{"compound": "alpha-cristobalite SiO2 (101) surface carrying 4.9 × 10¹⁴ single silanols/cm²", "system": "band of the O-H stretch of hydrogen-bonded OH bonded to Si (one mode per cell) at the reacting site before the step O-MoCl4* + N2H4 → O-MoCl3(NHNH2)* + HCl (earlier: MoCl5 binds at O-H and loses Cl as HCl), cell area 1.6 nm²", "method": "PBEsol", "remark": "such values missed their lab check in r2SCAN+rVV10", "harmonic wavenumber [cm-1]": 3428}